| formula | space group | functional | result |
|---|---|---|---|
| ordered Hg0.75Zn0.25Se0.25S0.25Te0.5 | Amm2 | r²SCAN | density 7.219 g/cm3; mean NN distance 2.587 Å; cell length a 4.362 Å; cell length b 8.810 Å; lattice parameter c 12.37 Å; average distance between Se and its 4 nearest neighbours 2.625 Å |
| SrGa3Si | I4mm | r²SCAN | density 5.212 g/cm3; cell length a 4.543 Å; mean first-shell distance ⟨R⟩ for the Ga site 2.598 Å |